alpha-Pt12Si5: calculated and measured properties

Density. Calculations give 16.35 g/cm³ with DFT-r2SCAN. Experiment gives 16.83 g/cm³ (α, high-temperature, Pt12Si5 type).